PBEsol gives half-Heusler TiNiGe (F-43m) a volume of 14.6 Å³ per atom.